Calculated properties

According to DFT-r2SCAN, TaNbNiPd in P4mm has a CIE L* of 82, a CIELAB a* of -4, a color parameter b* of 0.00 and a C* of 4.

At the DFT-r2SCAN level, Mn3NiAl4 in P4/mmm shows a CIE L* of 76, a CIELAB a* of 1, a color parameter b* of 4 and a C* of 4.